DD-PBE0 on HSE06 geometries predicts that interstitial H in wurtzite AlN (P63mc) (charge 0, spin 1/2, about C3v symmetry, nucleus: Al with 4 N at 1.89 to 1.90 Å, 2.45 Å from the atom with the most spin, mean of 3 alike) (remark: this charge is never the stable one) has an e²qQ/h of ²⁷Al of 1.35 MHz and a Voronoi atomic spin population ρ of -0.001 electrons.

HSE06 predicts that the Mg_Al defect in α-Al₂O₃ (charge 0, spin 1/2, about C1 symmetry, nucleus: Al with 6 O at 1.85 to 1.95 Å, 1.94 Å from the atom with the most spin) has an e²qQ/h of ²⁷Al of 4.32 MHz, a nuclear quadrupole coupling asymmetry η of 0.59, a Voronoi atomic spin population ρ of -0.005 electrons, a site-projected net spin of s character (PAW sphere) of -0.002 electrons, a l = 1 component of the spin population in the atom's PAW sphere of -0.004 electrons and a d-orbital spin population in the atom's PAW sphere of -0.001 electrons.